{"compound": "Zn at a (11-23)[1-100] STGB in hcp Ru", "system": "dopant on Ru site, 3.63 dopant atoms/nm²", "method": "PBEsol + Landauer transport", "remark": "the same calculation in r2SCAN missed its lab check on pure metals' clean boundaries; may not be converged", "specific resistance added to the clean boundary's [fΩ m²]": 0.010, "specific resistance [fΩ m²]": 0.658, "mean electron reflection probability [%]": 53.3, "Landauer conductance per area [×10¹⁵ S/m²]": 0.8096}
{"compound": "S segregated to the Σ75 (3 -4 0)/(2 -11 10) asymmetric grain boundary (52.2°) in fcc Ir", "system": "most stable arrangement found, 3.61 solute atoms per nm²", "method": "r2SCAN + Landauer transport", "remark": "this method missed its lab check on pure metals' clean boundaries; the solute changed the boundary's structure", "specific resistance added to the clean boundary's [fΩ m²]": 0.118, "specific resistance [fΩ m²]": 0.704, "mean electron reflection probability (incident from the (3 -4 0) grain) [%]": 59.1, "mean electron reflection probability (incident from the (2 -11 10) grain) [%]": 58.5, "Landauer conductance per area [×10¹⁵ S/m²]": 0.8344}
{"compound": "N at the Σ5 (210)[001] symmetric tilt grain boundary of Cu (fcc)", "system": "at interstitial sites, 1.17 atoms nm⁻² of solute", "method": "LAK + Landauer transport", "remark": "the same calculation in r2SCAN missed its lab check on pure metals' clean boundaries", "specific resistance added to the clean boundary's [fΩ m²]": 0.19, "specific resistance [fΩ m²]": 0.336, "mean electron reflection probability [%]": 28.0, "Landauer conductance per area [×10¹⁵ S/m²]": 0.8315}
{"compound": "Cu in fcc Rh (at the Σ3 (111)[1-10] coherent twin STGB)", "system": "dopant on Rh site, 1.33 dopant atoms/nm²", "method": "LAK + Landauer transport", "remark": "the same calculation in r2SCAN missed its lab check on pure metals' clean boundaries; may not be converged", "specific resistance added to the clean boundary's [fΩ m²]": 0.0598, "specific resistance [fΩ m²]": 0.127, "mean electron reflection probability [%]": 22.1, "Landauer conductance per area [×10¹⁵ S/m²]": 1.743}
{"compound": "Ti substituting for Al at the Σ3 (111)[1-10] symmetric tilt grain boundary in CsCl-type NiAl", "system": "7.04 solute atoms per nm²", "method": "LAK + Landauer transport", "remark": "the same calculation in r2SCAN missed its lab check on pure metals' clean boundaries; may not be converged", "specific resistance added to the clean boundary's [fΩ m²]": 0.567, "specific resistance [fΩ m²]": 1.28, "mean electron reflection probability [%]": 58.1, "Landauer conductance per area [×10¹⁵ S/m²]": 0.4522}
{"compound": "asymmetric 52.2° Σ75 CSL boundary (3 -4 0)/(2 -11 10) decorated with fluorine in RuAl (structure type CsCl)", "system": "most stable arrangement found, 3.0 solute atoms per nm²", "method": "LAK + Landauer transport", "remark": "the same calculation in r2SCAN missed its lab check on pure metals' clean boundaries; the solute changed the boundary's structure; without spin, though a magnetic state lies lower", "specific resistance added to the clean boundary's [fΩ m²]": 0.82, "specific resistance [fΩ m²]": 2.23, "mean electron reflection probability (incident from the (3 -4 0) grain) [%]": 75.1, "mean electron reflection probability (incident from the (2 -11 10) grain) [%]": 75.2, "Landauer conductance per area [×10¹⁵ S/m²]": 0.3369}
{"compound": "oxygen interstitial at the asymmetric Σ33 grain boundary (-2 -13 5)/(-3 -3 2) in body-centered cubic molybdenum, 33.6° misorientation", "system": "MLFF-screened site, rank 37 out of 90 counting from the most stable, areal solute concentration 0.72 atoms/nm²", "method": "r2SCAN + Landauer transport", "remark": "this method missed its lab check on pure metals' clean boundaries", "specific resistance added to the clean boundary's [fΩ m²]": 0.099, "specific resistance [fΩ m²]": 0.938, "mean electron reflection probability (incident from the (-2 -13 5) grain) [%]": 53.6, "mean electron reflection probability (incident from the (-3 -3 2) grain) [%]": 52.9, "Landauer conductance per area [×10¹⁵ S/m²]": 0.5678}
{"compound": "Rh substituting for Al at the asymmetric 52.2° grain boundary (3 -4 0)/(2 -11 10) (Σ75) in CsCl-type RhAl", "system": "lowest arrangement found, 6.01 antisite atoms per nm²", "method": "r2SCAN + Landauer transport", "remark": "this method missed its lab check on pure metals' clean boundaries; includes any change in the boundary's own structure; a lower structure may exist", "specific resistance added to the clean boundary's [fΩ m²]": -0.99}
{"compound": "tin substituted for nickel at the (110) twin boundary in MnP-structured NiSi", "system": "1.47 solute atoms/nm²", "method": "PBEsol + Landauer transport", "remark": "the same calculation in r2SCAN missed its lab check on pure metals' clean boundaries; may not be converged", "specific resistance added to the clean boundary's [fΩ m²]": 0.020, "specific resistance [fΩ m²]": 1.17, "mean electron reflection probability [%]": 41.9, "Landauer conductance per area [×10¹⁵ S/m²]": 0.3585}